Simulation summary

[r²SCAN+rVV10 with HSE06 band edges] P2/c ZnWO4 (010) on a P3_221 SiO2 (01-11) substrate: valence band offset (ZnWO4 relative to SiO2) = 0.36 eV, conduction band offset (ZnWO4 relative to SiO2) = -3.16 eV
[r²SCAN+rVV10 with HSE06 band edges] P4_2/m La2Pd2O5 (110) on a C2/c Ta2O5 (100) substrate: valence band offset (La2Pd2O5 relative to Ta2O5) = 1.42 eV, conduction band offset (La2Pd2O5 relative to Ta2O5) = -0.41 eV
[r²SCAN+rVV10 with HSE06 band edges] Fm-3m NaH (100) on a P6_3mc AlN (10-10) substrate: valence band offset (NaH relative to AlN) = -1.10 eV, conduction band offset (NaH relative to AlN) = -1.85 eV
[r²SCAN+rVV10 with dielectric-dependent hybrid r²SCAN band edges] F-43m CuBr(110) on I-42d CuAlSe2(110) (remark: this method missed its lab check): valence band offset (CuBr relative to CuAlSe2) = -0.27 eV, conduction band offset (CuBr relative to CuAlSe2) = -0.15 eV
[r²SCAN+rVV10 with HSE06 band edges] Pmc2_1 ScAlN2 (110) [wurtzite (10-10)] on a P6_3mc CdS (11-20) substrate: valence band offset (ScAlN2 relative to CdS) = -0.01 eV, conduction band offset (ScAlN2 relative to CdS) = 2.01 eV
[r²SCAN+rVV10 with HSE06 band edges] Fd-3m Gd2Ti2O7 (110) on a Cc Cu2SiS3 (010) substrate (remark: 4f levels left out): valence band offset (Gd2Ti2O7 relative to Cu2SiS3) = -2.65 eV, conduction band offset (Gd2Ti2O7 relative to Cu2SiS3) = -0.67 eV
[r²SCAN+rVV10 with HSE06 band edges] P4mm BaTiO3 (100) on a P4_2/nmc Zn3P2 (001) substrate: valence band offset (BaTiO3 relative to Zn3P2) = -2.91 eV, conduction band offset (BaTiO3 relative to Zn3P2) = -0.79 eV
[r²SCAN+rVV10 with HSE06 band edges] P-3m1 Ge2Sb2Te5 (0001) on a P6_3mc CdSe (10-10) substrate: valence band offset (Ge2Sb2Te5 relative to CdSe) = 0.89 eV, conduction band offset (Ge2Sb2Te5 relative to CdSe) = -0.24 eV
[r²SCAN+rVV10 with HSE06 band edges] Fm-3m K2S (110) on a R-3m CaCN2 (01-12) substrate: valence band offset (K2S relative to CaCN2) = 0.15 eV, conduction band offset (K2S relative to CaCN2) = -1.35 eV
[r²SCAN+rVV10 with HSE06 band edges] P-4m2 AlGaAs2 (100) [zincblende (110)] on a P-3m1 Mg3Sb2 (0001) substrate: valence band offset (AlGaAs2 relative to Mg3Sb2) = -0.31 eV, conduction band offset (AlGaAs2 relative to Mg3Sb2) = 0.92 eV
[r²SCAN+rVV10 with HSE06 band edges] Fm-3m ZrO2 (110) on a Cmcm MgTi2O5 (001) substrate: valence band offset (ZrO2 relative to MgTi2O5) = 0.51 eV, conduction band offset (ZrO2 relative to MgTi2O5) = 1.05 eV
[r²SCAN+rVV10 with HSE06 band edges] P-3m1 Ba5Ta4O15(0001) on Fm-3m LaP(100): valence band offset (Ba5Ta4O15 relative to LaP) = -3.63 eV, conduction band offset (Ba5Ta4O15 relative to LaP) = 0.65 eV
[r²SCAN+rVV10 with HSE06 band edges] Ima2 Sr2In2O5 (100) on a Fm-3m NiO (100) substrate: valence band offset (Sr2In2O5 relative to NiO) = 1.65 eV, conduction band offset (Sr2In2O5 relative to NiO) = -0.68 eV
[r²SCAN+rVV10] F-43m GaP (111)B on a F-43m GaAs (111)A substrate, lattice match 3 (remark: not checked against measurements): valence band offset (GaP relative to GaAs) = -0.45 eV, conduction band offset (GaP relative to GaAs) = 0.40 eV
[r²SCAN+rVV10 with HSE06 band edges] P3_121 GeO2 (10-11) on a Pnma SrV2O6 (001) substrate: valence band offset (GeO2 relative to SrV2O6) = -0.93 eV, conduction band offset (GeO2 relative to SrV2O6) = 0.30 eV
[r²SCAN+rVV10 with HSE06 band edges] P6_3mc ZnS (0001)A [4H polytype] on a P-3m1 CaI2 (0001) substrate: valence band offset (ZnS relative to CaI2) = -0.30 eV, conduction band offset (ZnS relative to CaI2) = -1.14 eV